DFT results

When Zr3Cu4Sn6 (I4/mmm) is calculated with r2SCAN, the Fermi-level density of states is 0.26 per eV per atom.
We ran r2SCAN on Ag₂Au₄Ga (C2/m, #12) and found that its Fermi-level density of states is 0.27 per eV per atom.
When Ba₈RhPt₂In (P2/m, #10) is calculated with r2SCAN, the Fermi-level density of states is 0.62 per eV per atom.
We ran r2SCAN on Cr₅Se₈ (C2/m, #12) and found that its Fermi-level density of states is 0.29 per eV per atom.
We ran r2SCAN on Ti₆ZnSb₂ (P6̄2m, #189) and found that its Fermi-level density of states is 0.67 per eV per atom.
We ran r2SCAN+rVV10 on GeIrS₃ (P2₁/m, #11) and found that its Fermi-level density of states is 0.25 per eV per atom.
We ran r2SCAN on SrMg₂AuSi (I4mm, #107) and found that its Fermi-level density of states is 0.37 per eV per atom.
When Ca₄PdAu (P4/mmm, #123) is calculated with r2SCAN, the Fermi-level density of states is 0.42 per eV per atom.
We ran r2SCAN on MgTiAu₂ (Fm3̄m, #225) and found that its Fermi-level density of states is 0.62 per eV per atom.
We ran r2SCAN on MgPdSi (P21/c) and found that its Fermi-level density of states is 0.27 per eV per atom.
We ran r2SCAN on NiGe₃P₄ (I4̄2m, #121) and found that its Fermi-level density of states is 0.010 per eV per atom.
When ZrFe₂Zn₂₀ (Fd3̄m, #227) is calculated with r2SCAN, the Fermi-level density of states is 0.28 per eV per atom.